{"compound": "HgZnS2", "space_group": "Pmn21", "method": "r2SCAN meta-GGA", "zz component of the Hg electric-field-gradient tensor in its principal axis system [×10²¹ V/m²]": -6.63, "Hg-site field-gradient asymmetry parameter": 0.34, "magnitude of the Hg quadrupole coupling constant [MHz]": 62.1, "highest Hg NQR frequency [MHz]": 31.6}
{"compound": "Rb2CeTbSe4", "space_group": "P2/m", "method": "r²SCAN+rVV10 shifted to the HSE06 gap", "refractive index at 589 nm normal to the ab plane": 2.08, "refractive index along the b axis at 589 nm": 2.19, "refractive index n along [100] at λ = 589 nm": 2.19}
{"compound": "Mg5PdAu2Sn2", "space_group": "P4/mbm", "method": "r2SCAN meta-GGA", "zz component of the Au electric-field-gradient tensor in its principal axis system [×10²¹ V/m²]": 11.4, "Au-site field-gradient asymmetry parameter": 0.25}
{"compound": "TiMn3Ir2Al2", "space_group": "P-4m2", "method": "r2SCAN meta-GGA", "zz component of the Ir electric-field-gradient tensor in its principal axis system [×10²¹ V/m²]": 7.81, "Ir-site field-gradient asymmetry parameter": 0.01}